{"formula": "tetragonal Li7O2I3", "sg": "I4/mmm, #139", "xc": "r2SCAN+D4", "atomic volume [Å³/atom]": 17}
{"formula": "tetragonal intermetallic NbPtAl2", "sg": "P4/mmm, #123", "xc": "PET-OMAD-S (machine-learned potential)", "atomic volume [Å³/atom]": 15}
{"formula": "trigonal potassium gold sulfide (KAu3S2)", "sg": "P-3m1, #164", "xc": "DFT-HSE06", "atomic volume [Å³/atom]": 29}
{"formula": "trigonal yttrium silver telluride (YAgTe2)", "sg": "P-3m1, #164", "xc": "DFT-r2SCAN", "atomic volume [Å³/atom]": 29}